[GGA-PBEsol] NiSbS3, sheet: ionization energy = 4.77 eV